Calculated properties

Q: What does transition-state theory on optB88-vdW//r2SCAN+rVV10 give for the reaction Ru(dmbd)(CO)3 → Ru(dmbd)(CO)2* + CO* (Ru(dmbd)(CO)3 = tricarbonyl(2,3-dimethylbutadiene)ruthenium) at a full inhibitor layer of pyridine (bound by pyridine → C5H4N* + ½ H2; 4.5 per nm²), less one molecule per cell, on clean TiN(100) (supercell area 1.78 nm², p_gas = 10 Pa) (remark: not checked against measurements; its electronic state is in doubt; with estimated vibrations)?
A: The Arrhenius activation energy Ea with the adsorbed state as initial state, T = 250 °C is 1.39 eV, the log10 k_fwd (k_fwd in s⁻¹, adsorbed reactant) at 250 °C is -1.5 and the log10 of forward reaction events per site per second at 250 °C, disregarding the reverse reaction is -10.9.

Q: What does r²SCAN give for a Zn atom (bonded to 4 O at 1.94 to 2.03 Å) in amorphous phase of In-Ga-Zn-O with 1:3:2 cation stoichiometry (defect-free, melt-quenched sample 5) (remark: such values missed their lab check; a learned potential made the glass)?
A: The ⁶⁷Zn quadrupole coupling constant (C_Q) is -13.9 MHz and the asymmetry ηQ of the quadrupole coupling tensor is 0.55.

Task: estimate the DD-PBE0 on r2SCAN geometries result for an extra Ga atom in porous organosilicate glass (SiCOH) with two methyl groups to three Si (charge +2, Fermi level at mid-gap, mean over cells' lowest sites) (remark: not checked against measurements; the glass is a bond-switching model).
Answer: solution energy (atomic Ga reference) 0.77 eV

Task: estimate the LAK on r2SCAN geometries result for a Ga atom (bonded to 5 O; 3.80 Å from the defect) at interstitial H (charge -1; as H on metal; nearest metals Zn at 1.6 Å, Ga at 1.7 Å, Zn at 3.0 Å, Zn at 3.2 Å and Ga at 3.3 Å) in glassy InGaZnO4 (remark: such values missed their lab check; a learned potential made the glass; usually not the lowest form at this charge).
Answer: ⁷¹Ga quadrupole coupling C_Q (eQV_zz/h) 8.0 MHz